Simulation summary

At the SevenNet-0 (machine-learned potential) level, strontium silver selenide (SrAg2Se2) (P-3m1) shows a c44 of 12.40 GPa, an isotropic Poisson ratio (VRH) of 0.357, a longitudinal sound velocity vl (polycrystalline) of 3.286 km s⁻¹, a vt (polycrystal) of 1.549 km s⁻¹ and a Debye temperature (elastic) of 176.9 K.
At the B3PW91 level, Al4P3Sb (Amm2) (uniaxial strain ε = -1.2% along [100]) shows a calculated smallest direct gap of 1.496 eV.
At the HISS level, Mg3HfZr2Ni6 intermetallic (Immm) shows an atomic volume of 14.8 Å³ per atom.
At the r²SCAN level, InAl2Sn (Fm-3m) shows a volumetric mass density of 5.453 g/cm^3, a mean nearest-neighbor separation of 3.052 Å, a lattice parameter a of 7.049 Å and a mean distance d_avg of the 8 nearest atoms from the Al site of 3.052 Å.
At the r²SCAN level, lanthanum gallium aluminum arsenide (La2Ga2AlAs5) (I-4m2) shows a calculated band gap of 0.18 eV.
At the PBEsol level, CaTlO6I (P312) shows a static dielectric constant κ of 12.3.
According to LDA, RbBrF2 (P6_3/mmc) (biaxially strained by +1% in the (0001) plane) (remark: without LO-TO splitting) has a highest phonon wavenumber at q = 0 (without LO–TO splitting) of 527 cm^-1.
At the r²SCAN level, NaSr2AcTeSe3 (Pm) shows a max. Γ phonon freq. (computed cell) of 168.0 cm^-1 and a mixing energy relative to NaSr2AcTe4 and NaSr2AcSe4 in the P2/m structure of 3.985 meV atom⁻¹.